Computed values

Within rVV10, a (110) film of GaBi (about 13 Å thick, with Sb for the outermost Bi) (remark: doubtful) is found to have a work function of 4.43 eV.

The (001) facet of S phase (MgCuAl2) (3.6 Å film) was studied in LDA, where its work function equals 3.97 eV.

Se_Te× in a sheet of PbSnSe2Te (35-atom cell) was studied in PBE (remark: doubtful), where its work function equals 5.36 eV.

The (010) facet of NbWMo (Fmm2, no. 42) (9.1 Å film) was studied in PBE, where its work function equals 4.52 eV.

Within PBE, a sheet of NbWTe4 is found to have a work function of 4.89 eV.

The (110) facet of MoGeSi (I4mm, no. 107) (4.6 Å film) was studied in PBEsol, where its work function equals 4.31 eV.

A free-standing 2D crystal of GeSb2Se4 (R3m, no. 160) (2 layers) was studied in LDA (remark: doubtful), where its work function equals 4.55 eV.

Within r²SCAN+rVV10, the (110) facet of L21 NbRu2Al (8.7 Å film) is found to have a work function of 4.58 eV.

Within PBEsol, the (001) facet of Ti2NbCN2 (Immm, no. 71) (9.1 Å film) is found to have a work function of 3.18 eV.

Experimentally, Ag (Fm-3m) has a work function of 4.7 eV (photoelectric). Within LDA+SOC, the (0001) facet of 2H-Ag (19.1 Å film) is found to have a work function of 4.78 eV.

When Pb (phase not stated) is measured, the work function is 4.25 eV (polycrystal or average over low-index faces). Within optB88-vdW, the (0001) facet of hcp Pb (P63/mmc, no. 194) (17.5 Å film) is found to have a work function of 3.79 eV.

Within PBEsol, a (0001) film of Li (about 10 Å thick, with Au for the outermost Li) is found to have a work function of 4.57 eV.

The (100) facet of TiMo (Cmmm, no. 65) (7.9 Å film) was studied in optB86b-vdW, where its work function equals 3.85 eV.

The (001) surface of CoAs2 (P21/c) (8.0 Å film) was studied in rVV10, where its work function equals 5.01 eV.

The (10-11) facet of RuIr (P-3m1, no. 164) (9.1 Å film) was studied in PBEsol, where its work function equals 5.05 eV.

Within LDA, the (11-20) facet of MAX-phase Ti2AlN (7.5 Å film) is found to have a work function of 3.40 eV.